Compound	Symmetry	System	Functional	Result
(100)-oriented Sc2V3O8 surface	C2/m	film thickness 9.9 Å	DFT-r2SCAN	specific surface energy 1.68 J/m²
HfZrSe2Te2	P-3m1	Bi substituting for Se (next to 3 Hf), 1 in 16	HSE06+D3(BJ)	density of states within about 0.4 eV of the Fermi energy 0.139 states/eV per atom
Ba4Ag2O	P21/m	-	DFT-PBEsol	Debye temperature from elastic wave velocities 121.7 K
Hf2CoNiSi2	R3m	neutral Ni-on-Si antisite defect (next to 3 Co and 1 Ni), 24-atom simulation cell, with respect to the elemental phases	DFT-r2SCAN	formation energy E_f 2.32 eV
Ni6CuAl5	C2/m	-	DFT-r2SCAN	density of states within about 0.4 eV of the Fermi energy 0.512 states/eV per atom
(010)-oriented Sc2Se3 surface	P21/m	film thickness 7.6 Å	DFT-PBEsol	valence band maximum below the vacuum level 5.93 eV
(101)-oriented Fe2Al surface	I4/mmm	film thickness 13.6 Å	DFT-PBEsol	magnetic moment 1.28 Bohr magnetons per atom
ZrRhAs	F-43m	-	PBEsol+DMFT	maximum dynamically screened moment of a d shell in the paramagnetic state 0.000 Bohr magnetons; highest instantaneous on-site magnetic moment of the d electrons 1.191 Bohr magnetons